DFT results

Q: What does DD-r2SCANH with spin-orbit coupling give for tetragonal CoSr2H5 (P4/nmm, tetragonal)?
A: The lowest direct band-to-band transition energy minus band gap in DD-r2SCANH is 0.00 eV.